Mn3FeS6 [R-3] / Boltzmann equation in r²SCAN (remark: without scattering by electrons or spins; metallic, and in good metals electrons carry most of the heat; the lattice part leaves out scattering by electrons, so may be too high) / lattice thermal conductivity anisotropy ratio κ_max/κ_min at 300 K (BTE, r2SCAN): 1.45 / 300 K lattice thermal conductivity (LTC) in the lowest-κ direction from r2SCAN Boltzmann transport calculations: 1.63 W/m-K / mean κ_lat at T = 300 K obtained by solving the phonon Boltzmann equation with r2SCAN force constants: 2.12 W/m-K
GaAl2P3 [Cc] / Boltzmann equation in r²SCAN+rVV10 / lattice thermal conductivity anisotropy ratio κ_max/κ_min at 300 K (BTE, r2SCAN): 1.14 / 300 K lattice thermal conductivity (LTC) in the lowest-κ direction from r2SCAN Boltzmann transport calculations: 35.30 W/m-K / mean ratio of phonon line width to phonon frequency at 300 K (DFT-BTE, r2SCAN): 0.42 % / average lattice thermal conductivity at 300 K (r2SCAN+rVV10): 37.9 W/m-K